Simulation summary

We ran DFT (PBE) on the (11-20) surface of wurtzite InSb (P63mc) (4.5 Å film) and found that its electron affinity χ is 3.58 eV. Measurements on InSb (cubic, F-43m) find an electron affinity of 4.59 eV.
We ran r2SCAN meta-GGA on GaHSiSr(11-20) (P3m1) (t_film = 4.2 Å) and found that its electron affinity χ is 3.11 eV.
We ran r2SCAN meta-GGA on the (11-20) surface of MgGeN2 (R3m) (4.8 Å film) and found that its electron affinity χ is 4.34 eV.
We ran PBE+D3(BJ) on an ultrathin sheet of 1T-tin disulfide (1 monolayer) and found that its electron affinity χ is 5.20 eV. When SnS2 (P-3m1) is measured, the electron affinity is 4.2 eV.
When an ultrathin sheet of IPZr (P3m1) (2-layer stack) is calculated with AM05 (remark: doubtful), the electron affinity χ is 5.73 eV.
We ran DFT (PBEsol) on the (010) surface of TiO2 (Pnma) (3.7 Å film) and found that its electron affinity χ is 4.34 eV. Experiment gives TiO2 (rutile, P42/mnm) an electron affinity of 3.9 eV (approximate).
We ran AM05 on MgO2Zn(11-20) (R3m) (t_film = 8.0 Å) and found that its electron affinity χ is 3.15 eV.
We ran DFT (PBE) on a neutral tellurium vacancy defect (next to 3 Bi and 3 Ge) in a sheet of Bi2GeTe4 (+3% in-plane biaxial strain, 28-atom supercell) (remark: doubtful) and found that its electron affinity χ is 4.46 eV.